First-principles data

| Compound | Symmetry | Theory | Result |
|---|---|---|---|
| monoclinic PdSe₃Si | C2/m | r²SCAN+rVV10 shifted to the HSE06 gap | RI at 589 nm (vibration direction 5° from a) 2.91; b-axis refractive index at 589 nm 3.59; 589 nm index of refraction with vibration direction nearly normal to (001) 3.81 |
| tetragonal Cl₇Cs₂KPb₂ | I4/mmm | r²SCAN+rVV10 shifted to the HSE06 gap | no(589 nm) 1.91; refractive index nc at 589 nm 1.88 |